Simulation summary

formula, space group, theory, E_form [eV/atom], lab value
wolframite-type NiMoO4, P2/c, hybrid DFT (HSE06), -1.79, NiMoO4 (C2/m): formation enthalpy -251.3 kcal/mol (298 K)